First-principles data

Ba2ErSbO6 (Fm-3m) was studied in HSE06 (remark: 4f moments left out), where its net spin moment equals 0.00 Bohr magnetons per atom. Within r²SCAN, Bi$_{2}$FeS$_{4}$ (Pnma, #62) is found to have a lowest optical phonon frequency at Γ of 32 1/cm.